Simulation summary

Rb2Na2Cd2TeSe3 (Pm) was studied in r2SCAN meta-GGA, where its calculated energy band gap equals 1.96 eV. Within DFT (PBEsol), a Sb_P center (site 2 of 2) in rhombohedral ZrP (zirconium monophosphide) (R3m) (1 out of 14) is found to have a substitution energy of 2.76 eV. Within MACE-MPA-0 (machine-learned potential), orthorhombic ZrMoGe (Pnma) is found to have a formation energy per atom of -0.61 eV per atom. Within r2SCAN meta-GGA, hexagonal TiZr8 (P6/mmm) is found to have a DOS near E_F (about ±0.4 eV) of 0.990 states/eV per atom. Within DFT (PBEsol), tetragonal Mg4In2N (I41/amd) (remark: without LO-TO splitting) is found to have an ω_max(Γ) of 500 cm⁻¹. A Bi_Sn center in cubic Cu7Sn (Fm-3m) (1 out of 4) was studied in DFT (PBEsol) (remark: doubtful), where its substitution energy equals 1.39 eV. monoclinic Cu8LiZn5 (C2/m) was studied in r2SCAN+D3(BJ), where its DOS near E_F (about ±0.4 eV) equals 0.258 states/eV per atom. A (100) slab of tetragonal V5GaAl2 (I4/mmm) (7.3 Å thick layer) was studied in r2SCAN meta-GGA, where its mean nearest-neighbour (NN) spacing equals 2.545 Å, its distance between the top and bottom atomic planes of the slab equals 5.796 Å and its minimum atomic pair distance r_min equals 2.469 Å.